## RbAuC2 [P4/mmm], (110) surface, 9.5 Å film
LDA results
E_vac − E_VBM: 4.87 eV

## Li2BaCaP2 [#164], (11-20) facet, d_slab = 6.6 Å
r²SCAN results
E_vac − E_VBM: 3.43 eV

## Na2ZnPH [P21/m], (100) surface, 17.9 Å film
HISS results
E_vac − E_VBM: 2.65 eV

## SrMgZn2Si2 [#164], (11-20) facet, d_slab = 4.2 Å
HSE06 results
E_vac − E_VBM: 3.98 eV

## perovskite-type cadmium metagermanate, (100) facet, d_slab = 10.6 Å
HSE06 results
E_vac − E_VBM: 6.84 eV

## PbSn2Se2Te [#156], (11-20) facet, d_slab = 6.5 Å
PBEsol results
E_vac − E_VBM: 4.39 eV

## KScO2 [#194], (11-20) facet, d_slab = 4.8 Å
HSE12 results
E_vac − E_VBM: 4.44 eV

## Ga2Al3As3Sb2 [#119], (100) facet, d_slab = 8.3 Å
LDA results
E_vac − E_VBM: 4.88 eV

## LaScAl2O6 [#44], (100) facet, d_slab = 10.6 Å
LDA results
remark: doubtful: the cells may differ in a second way, such as a distortion that only some of them made, so their differences needn't come from the stated change
E_vac − E_VBM: 5.94 eV

## Ge6SiC [R3m], (11-20) surface, 9.5 Å film
HSE06 results
E_vac − E_VBM: 4.85 eV

## In4AlAs5 [#82], (100) facet, d_slab = 14.2 Å
HSE06 results
E_vac − E_VBM: 4.95 eV

## potassium polonide (K2Po) [#225], (111) facet, d_slab = 19.1 Å
HSE06 results
E_vac − E_VBM: 3.91 eV

## TiMoVO6 [#102], (100) facet, d_slab = 9.4 Å
LDA results
E_vac − E_VBM: 5.88 eV

## nickel stannate (NiSnO3) [#148], (0001) facet, d_slab = 9.2 Å
r²SCAN results
E_vac − E_VBM: 5.64 eV

## CdHg2S3 [#36], (100) facet, d_slab = 6.2 Å
HISS+SOC results
E_vac − E_VBM: 6.83 eV

## LiCrGe2O6 [C2/c], (001) surface, 10.2 Å film
HSE06 results
E_vac − E_VBM: 7.12 eV